r2SCAN+rVV10 gives the reaction Si-OH + H2S → Si-SH + H2O of one molecule with one Si-OH bond in amorphous SiO$_{2}$ network averaging 1/6 OH group per Si atom (model stoichiometry Si$_{36}$O$_{75}$H$_{6}$) (at one 1.61 Å bond picked as typical, with the attacked Si bonded to 4 O, and the leaving O to 1 H and 1 Si at an angle of 120° to the bond, in the product) (remark: the glass is a bond-switching model) an attacked-Si Bader charge of 3.14 e and a Bader charge of the sulfur from the molecule of -0.68 e. r2SCAN+rVV10 predicts that the reaction Si-Si + NH3 → Si-NH2 + H-Si of one molecule with one Si-Si bond in silicon-rich amorphous SiN:H network in which H makes up 13% of the atoms (Si$_{52}$N$_{56}$H$_{16}$ cell) (at one 2.36 Å bond picked as typical, with the attacked Si bonded to 1 H, 2 N and 1 Si, and the leaving Si to 3 N and 1 Si at angles of 104°, 107° and 116° to the bond, at the transition state) (remark: the glass is a bond-switching model) has an attacked-Si Bader charge of 3.02 e, a net Bader charge on the departing Si of 2.00 e, a Bader charge of the nitrogen from the molecule of -1.60 e and a q$_{Bader}$(transferred H) of 0.26 e.